Simulation summary

r²SCAN ΔSCF on r²SCAN+rVV10 geometries predicts that a C atom (in C6H18N3Ti; bonded to 3 H and N; one of 6 alike) of the adsorbed product of the step O-H* + Ti(NMe2)4 → O-Ti(NMe2)3* + HNMe2 on a-InGaZnO₄ (6.9 OH/nm²) (surface coverage 0.86 nm⁻²) (remark: not checked against measurements; one small patch, and a learned potential made the glass; the surface is metastable, as it has a lower form; the product may have lower forms) has a C 1s CLS vs. C bonded to 3 H and N in gaseous tetrakis(dimethylamido)titanium(IV) of -0.66 eV, an initial-state part of the C 1s shift (relative to C bonded to 3 H and N in gaseous Ti(NMe2)4) of 0.22 eV and a final-state (screening) part of the C 1s shift (relative to C bonded to 3 H and N in gaseous Ti(NMe2)4) of -0.88 eV.

r²SCAN ΔSCF on r²SCAN+rVV10 geometries predicts that a C atom (bonded to H, 2 C and Ir, and to Ir of the surface) of intact adsorbed (1,3-cyclohexadiene)(methylcyclopentadienyl)iridium on Ir(111)-(2×2) with 0.25 ML of O in fcc sites (surface coverage 0.98 nm⁻²) (remark: not checked against measurements) has a core-level C 1s binding-energy shift (relative to C bonded to H, 2 C and Ir in gaseous Ir(MeCp)(chd), 1.43, 1.44 and 2.19 Å from its heavy neighbours, after adding the adsorbate-free surface's work function) of 0.62 eV, an initial-state part of the C 1s shift (relative to C bonded to H, 2 C and Ir in gaseous Ir(MeCp)(chd), 1.43, 1.44 and 2.19 Å from its heavy neighbours, after adding the adsorbate-free surface's work function) of 2.61 eV and a final-state (screening) part of the C 1s shift (relative to C bonded to H, 2 C and Ir in gaseous Ir(MeCp)(chd), 1.43, 1.44 and 2.19 Å from its heavy neighbours, after adding the adsorbate-free surface's work function) of -1.99 eV.

PBEsol ΔSCF on r²SCAN+rVV10 geometries gives a C atom (in C4H12NO3Si; bonded to 3 H and N) of the adsorbed product of the step O-SiMe2(NMe2)* + O3 → O-SiMe2(NMeCH2-OOOH)* (earlier: SiMe2(NMe2)2 binds at O-H and loses NMe2 as HNMe2) on α-cristobalite SiO₂(101) slab with single (Q3) silanols at a coverage of 4.9 nm⁻² (surface coverage 0.61 nm⁻²) (remark: not checked against measurements; the product may have lower forms) a C 1s core-electron binding energy shift (ΔCEBE) from C with 3 H and one N as bonded neighbors in an isolated Me2Si(NMe2)2 molecule of 0.48 eV.

RPBE ΔSCF on r²SCAN+rVV10 geometries predicts that a C atom (in C5H7O; bonded to H and 2 C) of reacted acetylacetone (enol) (split into C5H7O (on Ta) and OH (on Ta)) on distorted cubic TaN(100) without adsorbates (surface coverage 0.65 nm⁻²) (remark: not checked against measurements; the thin slab distorts; the surface is metastable, as it has a lower form; the slab is probably too thin, so it may be 0.4 eV off; other products may be lower) has a core-level C 1s binding-energy shift (relative to C bonded to H and 2 C in gaseous Hacac, after adding the adsorbate-free surface's work function) of -3.00 eV.

PBEsol ΔSCF on r²SCAN+rVV10 geometries gives a C atom (bonded to 2 H, C and Al; one of 2 alike) of intact adsorbed AlEt3 on clean (001)-oriented C54 TiSi₂ surface (surface coverage 0.64 nm⁻²) (remark: not checked against measurements; the thin slab distorts; the surface is metastable, as it has a lower form) a core-level C 1s binding-energy shift (relative to C bonded to 2 H, C and Al in gaseous AlEt3, after adding the adsorbate-free surface's work function) of -1.86 eV.

RPBE ΔSCF on r²SCAN+rVV10 geometries gives a C atom (in C4H10Ga; bonded to 3 H and C; C-C 1.53 Å) of reacted GaEt3 (split into C4H10Ga (on W) and C2H5 (on W)) on W(110) (clean surface) (surface coverage 0.88 nm⁻²) (remark: not checked against measurements; other products may be lower; a charge-transfer final state, so the main line may lie higher) a C 1s binding energy shift relative to C bonded to 3 H and C in gas-phase triethylgallium, after adding the work function of the adsorbate-free surface of -0.88 eV.

PBEsol ΔSCF on r²SCAN+rVV10 geometries predicts that a C atom (in C4H12NSi; bonded to 2 H, N and C; one of 2 alike) of reacted SiH3(NEt2) (split into C4H12NSi (on Co and Si) and H (on Co and Si)) on clean Si-Co-Si trilayer-terminated CoSi₂(111) (surface coverage 0.91 nm⁻²) (remark: not checked against measurements; other products may be lower) has a core-level C 1s binding-energy shift (relative to C bonded to 2 H, N and C in gaseous SiH3(NEt2), after adding the adsorbate-free surface's work function) of -0.60 eV.

r²SCAN ΔSCF on r²SCAN+rVV10 geometries predicts that a C atom (in C4H10N; bonded to 3 H and C; one of 2 alike) of reacted SiH3(NEt2) (split into SiH3 (on Si) and C4H10N (on Si)) on bare (100)-oriented silicon surface with asymmetric dimers in a primitive (2×2) pattern (surface coverage 0.85 nm⁻²) (remark: not checked against measurements; other products may be lower) has a core-level C 1s binding-energy shift (relative to C bonded to 3 H and C in gaseous SiH3(NEt2)) of -0.86 eV, an initial-state part of the C 1s shift (relative to C bonded to 3 H and C in gaseous SiH3(NEt2)) of 0.61 eV and a final-state (screening) part of the C 1s shift (relative to C bonded to 3 H and C in gaseous SiH3(NEt2)) of -1.47 eV.

PBEsol ΔSCF on r²SCAN+rVV10 geometries gives a C atom (bonded to 3 H and Al; one of 2 alike) of intact adsorbed AlHMe2 on bare RuAl(110) (coverage 1.00 per nm²) (remark: not checked against measurements; partly dissociated, with a bond stretched by over 18%; at best metastable, as a reacted form is lower) a core-level C 1s binding-energy shift (relative to C bonded to 3 H and Al in gaseous AlHMe2, after adding the adsorbate-free surface's work function) of -2.28 eV.

PBEsol ΔSCF on r²SCAN+rVV10 geometries predicts that a C atom (in C2H6Al; bonded to 3 H and Al, and to Al of the surface) of reacted AlMe3 (split into C2H6Al (on Al and N) and CH3 (on Al)) on clean AlN(10-10) surface (surface coverage 1.08 nm⁻²) (remark: not checked against measurements; other products may be lower) has a shift in C 1s binding energy from that of C bonded to 3 H and Al in gaseous trimethylaluminum (TMA) of -0.49 eV.

PBEsol ΔSCF on r²SCAN+rVV10 geometries gives a C atom (bonded to 3 C and Ru; one of 2 alike) of intact adsorbed Ru(EtCp)2 on Ru(0001), with a quarter layer of O in hcp hollows (2×2) (coverage 0.99 per nm²) (remark: not checked against measurements; the hole is probably overscreened in this small cell) a core-level C 1s binding-energy shift (relative to C bonded to 3 C and Ru in gaseous Ru(EtCp)2, after adding the adsorbate-free surface's work function) of 0.00 eV.

PBEsol ΔSCF on r²SCAN+rVV10 geometries predicts that a C atom (in C9H24HfN3O3; bonded to 2 H, N and C; one of 2 alike) of the adsorbed product of the step O-Hf(NEtMe)3* + O3 → O-Hf(NEtMe)2(NMeCHMe-OOOH)* (earlier: Hf(NEtMe)4 binds at O-H and loses NEtMe as HNEtMe) on OH-terminated m-HfO₂(-111) (terminal OH: 2.3 nm⁻², bridging OH: 2.3 nm⁻²) (surface coverage 0.76 nm⁻²) (remark: not checked against measurements; the product may have lower forms) has a ΔBE(C 1s) vs. gas-phase TEMAHf (reference C bonded to 2 H, N and C) of -0.10 eV.